Simulation summary

We ran HSE on IrPt (I41/amd) (remark: doubtful: it includes the strain energy of another functional's geometry) and found that its E_form is 0.07 eV atom⁻¹.
When In₃GaAlAsSb₄ (Pm) is calculated with GGA-PBEsol, the E_form is -0.10 eV atom⁻¹.
We ran rVV10 on SnGeSSe₃ (P2₁/m) (remark: doubtful: it relaxed to a cell whose proportions differ from the given one's by over 8%) and found that its E_form is -0.23 eV atom⁻¹.
We ran optB88-vdW on K2MgH4 (I4/mmm) and found that its E_form is -0.47 eV atom⁻¹.
When a two-dimensional crystal of SnSb₃Te₆ (Cm) (layer count 1) is calculated with rVV10, the E_form is -0.04 eV atom⁻¹.
We ran HSE on Zr₂PtNi (Pmn2₁) and found that its E_form is -0.85 eV atom⁻¹.
We ran MACE-MPA-0 (machine-learned potential) on Sr₂MnRh₄Sb₃ (P-4m2) (remark: not the ground state) and found that its E_form is -0.64 eV atom⁻¹.
We ran MS-B86bl on SrMgAg₅ (I-4m2) (remark: doubtful: it includes the strain energy of another functional's geometry) and found that its E_form is -0.22 eV atom⁻¹.